crystal, space group, theory, shortest distance from In to its first shell of neighbours [Å], longest distance from In to its first shell of neighbours [Å]
In2Ga3AlN6, Pm, DFT (PBE), 2.105, 2.189
In2Ga3Al3N8, Pm, DFT (PBEsol), 2.087, 2.153
AlGaInN3, "Cm, #8", DFT (PBE), 2.112, 2.175
La2ScInO6, P21/c, DFT (PBEsol), 2.162, 2.176